Calculated properties

DFT-LDA gives substitutional Ge on the Ga site (Ge$_{\mathrm{Ga}}$) in GaAlNP [P3m1, No. 156] (1 in every 9 substituted) (remark: doubtful: it includes the strain energy of another functional's geometry) a substitution energy of 1.32 eV.
GGA-PBEsol predicts that a (010)-oriented ordered Mg$_{0.6}$Cd$_{0.4}$O surface [Immm, No. 71] (6.7 Å thick) has an ionization potential of 5.13 eV.
MACE-MPA-0 (machine-learned potential) predicts that CoPdGe$_{2}$ [P2$_{1}$, No. 4] has a volume of 14.2 Å³/atom.
HSE06@PBE predicts that the (11-20) surface of Sn3SeTe2 [P-3m1] (8.7 Å film) has an ionization potential of 4.61 eV.